Simulation summary

When In2AlPS3 (Cm) is calculated with r2SCAN+rVV10, the ρ$_{calc}$ is 3.64 g/cm^3, the decomposition energy (negative if stable) is 88 meV/atom and the cohesion energy is 3.85 eV/atom.